PbSn5SeS5 (space group P1); DFT-PBEsol; formation energy: -0.47 eV per atom